Calculations on orthorhombic Pb₂HfNbO₆ (Pmm2) with SevenNet-0 (machine-learned potential) yield a lowest optical-branch frequency at the BZ center (negative for an imaginary mode) of -38.10 cm⁻¹.